DFT results

[DFT (r2SCAN)] U2Co2Sn (space group P4/mbm) (remark: doubtful): magnetic moment = 0.51 μB/atom
[DFT (PBEsol)] Co2PtCu2 (space group Immm), (110) face, 4.2 Å thick layer: magnetic moment = 0.76 μB/atom
[BEEF-vdW] cobalt monogermanide (CoGe) (space group Pnma), (100) face, 8.0 Å thick layer: magnetic moment = 0.46 μB/atom
[hybrid DFT (HSE06)] MnBiS2Cl (space group Pnma) (remark: not the ground state): magnetic moment = 1.00 μB/atom
[DFT (PBEsol)] La2ZnRhO6 (space group P21/c), (010) surface, 5.7 Å film: magnetic moment = 0.10 μB/atom
[hybrid DFT (HSE06)] U2N2Te (space group I4/mmm): magnetic moment = 0.80 μB/atom
[DFT (r2SCAN)] CsVMo2O8, thin film exposing the (10-10) face, t ≈ 15 Å, outermost Mo atoms replaced with Cr: magnetic moment = 0.17 μB/atom
[hybrid DFT (HSE06)] TiHg, thin film exposing the (101) face, t ≈ 14 Å, outermost Hg atoms replaced with Ag: magnetic moment = 0.78 μB/atom
[DFT (r2SCAN)] GdGa2 (space group P6/mmm), (11-20) surface, 4.2 Å film: magnetic moment = 2.55 μB/atom
[HISS] MnCr2O8 (space group P-3), two-dimensional structure, number of layers: 2: magnetic moment = 0.27 μB/atom
[DFT (PBEsol)] NdRu2P2 (space group I4/mmm), (100) face, 4.0 Å thick layer (remark: not the ground state; doubtful: the run may have ended in a false, metastable or unconverged electronic or spin state): magnetic moment = 0.02 μB/atom
[hybrid DFT (HSE06)] CoNi3 (space group R-3m), (11-20) face, 4.9 Å thick layer: magnetic moment = 1.15 μB/atom
[DFT (PBEsol)] Sm3SbO3 (space group C2/m), (001) face, 10.5 Å thick layer (remark: doubtful: the k-mesh, or the interpolation on it, may be too coarse): magnetic moment = 2.25 μB/atom
[DFT-LDA] CaMnIrGe2 (space group I-4m2), (100) face, 6.0 Å thick layer: magnetic moment = 0.65 μB/atom
[optPBE-vdW] Pd2Rh2Ni (space group Cm): magnetic moment = 0.24 μB/atom
[DFT (r2SCAN)] NpPd2Ge2 (space group I4/mmm), (100) face, 8.2 Å thick layer: magnetic moment = 0.87 μB/atom
[DFT (r2SCAN)] FeIr5 (space group Cm), (010) face, 6.8 Å thick layer: magnetic moment = 0.74 μB/atom
[DFT (r2SCAN)] MgMnF4 (space group C2/c), (001) face, 3.6 Å thick layer: magnetic moment = 0.83 μB/atom
[DFT (r2SCAN)] L12 Ni3Fe (space group Pm-3m): magnetic moment = 1.33 μB/atom [measured: saturation moment per atom 1.22 μB (single crystal, 300 K, atomically ordered, volume magnetization)]
[DFT (PBEsol)] Fe4Co3Pd (space group I4/mmm), (100) face, 7.7 Å thick layer (remark: doubtful: the cells may differ in a second way, such as a distortion that only some of them made, so their differences needn't come from the stated change): magnetic moment = 2.04 μB/atom
[DFT (r2SCAN)] NbInS2, (11-20) film, about 8 Å thick, with V for the outermost Nb: magnetic moment = 0.15 μB/atom
[hybrid DFT (HSE06)] BaEu3Ti4O10 (space group I4/mmm): magnetic moment = 1.18 μB/atom
[GAM] Fe3S (space group I-4): magnetic moment = 1.79 μB/atom
[SOGGA] Ru2Ir2Co (space group R3m), (11-20) surface, 9.3 Å film: magnetic moment = 0.31 μB/atom
[DFT (r2SCAN)] Ir3Co4 (space group R-3m), (11-20) surface, 6.6 Å film: magnetic moment = 1.31 μB/atom
[DFT (PBEsol)] Sr2CoReO6 (space group P21/c), (010) face, 8.3 Å thick layer (remark: not the ground state; doubtful): magnetic moment = 0.20 μB/atom
[DFT (PBEsol)] YRuO3 (space group Pnma), (100) face, 5.8 Å thick layer: magnetic moment = 0.00 μB/atom
[DFT-LDA] Co3Cu (space group P4/mmm): magnetic moment = 1.11 μB/atom
[DFT (r2SCAN)] MnFe3CoNi (space group P4mm): magnetic moment = 2.21 μB/atom
[HISS] Hf5VRu4 (space group P4/mmm), (110) face, 9.1 Å thick layer: magnetic moment = 0.15 μB/atom
[DFT (PBEsol)] Mn3Sn (space group P63/mmc), (10-10) surface, 9.3 Å film (remark: doubtful): magnetic moment = 0.79 μB/atom
[DFT-LDA] Ti2MnTe6 (space group C2/m), two-dimensional structure, 1 layer thick: magnetic moment = 0.33 μB/atom